DFT results

PBEsol on HSE06 geometries run on c-silicon, point defect Fe_Si, charge -1, spin 5/2, about Td symmetry, nucleus: Si with 3 Si at 2.34 Å and 1 Fe at 2.39 Å, 2.39 Å from the atom with the most spin, mean of 4 alike (remark: not a gapped ground state in this method) finished: Voronoi spin population of the atom = 0.149 electrons